amorphous InGaZnO_x (In/Ga/Zn molar ratio 5/1/6), O atom (neighbours Zn at 1.98 Å (which has 5 O), Zn at 2.03 Å (4 O), In at 2.18 Å (6 O), In at 2.25 Å (6 O)), pristine structure from quench run 7, 1 eV line broadening, absolute energy scale set by the measured peak of ZnO by r²SCAN with half a core hole (remark: such values missed their lab check; a learned potential made the glass) => leading-edge position of the O K-edge XAS at σ_abs = 0.25 Mb 531.56 eV, normalized first moment of the O K-edge XAS spectrum over 528–548 eV 538.75 eV, oxygen K-edge absorption peak energy (1st of 3 peaks) 534.3 eV, O K-edge absorption peak energy (2nd of 3 peaks) 539.5 eV, energy of the 3rd of 3 absorption maxima at the oxygen K edge 543.9 eV
(2×2)-O_fcc/Ir(111) at θ_O = 0.25, intact adsorbed SiMe2Cl2, at a coverage of 0.98/nm² by r²SCAN on r²SCAN+rVV10 geometries (remark: at best metastable, as a reacted form is lower) => work function of the adsorbate-covered surface 5.10 eV
amorphous SiO2 on amorphous InGaZnO4 (model 2), added N atom (bonded to 1 Si at 1.71 Å and 1 In at 2.10 Å with an angle of 122°; 1.8 Å into the amorphous SiO2 from the interface) at an O vacancy with added N (charge 0; spin moment 1 μB; 1.8 Å into the amorphous SiO2 from the interface) in a stack by DFT-HSE06 (remark: one small model of the interface) => ground-state intrinsic atomic orbital charge q_IAO of N -0.78 e
HfZrO4 in Pc, No. 7, Sc substitutional on Hf, polar orthorhombic phase, Hf and Zr in alternate (001) planes, charge 0, spin 1/2, about C1 symmetry, nucleus: Sc with 7 O at 2.11 to 2.32 Å, part of the defect, 2.16 Å from the atom with the most spin by DFT-HSE06 (remark: a lower, rearranged state exists) => atomic spin population (Voronoi partitioning) -0.011 electrons, site-projected net spin of s character (PAW sphere) -0.001 electrons, local p-channel spin population (PAW-sphere projection) -0.002 electrons, Nd↑ − Nd↓ in the atom's PAW sphere -0.010 electrons